First-principles data

| Formula | Symmetry | Theory | Excess magnetic moment of the highest-moment element at the surface relative to the bulk [μB] |
|---|---|---|---|
| Co2 Mn1 Y2 | Cmce | the study of a magnetic slab (r2SCAN) | -0.28 |
| Fe1 Rh1 Tc2 | I-4m2 | the study of a magnetic slab (r2SCAN) | 0.18 |
| Fe1 Ga1 Mn1 | Pnma | the study of a magnetic slab (r2SCAN) | 0.48 |